DFT results

## SnGeSi₄O₁₂ (C2)
PBEsol results
remark: doubtful: it includes the strain energy of another functional's geometry
energy of mixing from GeSi2O6 and SnSi2O6 in the C2 structure: 3.773 meV/atom